First-principles data

When AlB2PAs2 (space group Imm2) (+3.6% strain applied along the [010] axis) is calculated with TASK, the computed smallest direct gap is 1.797 eV.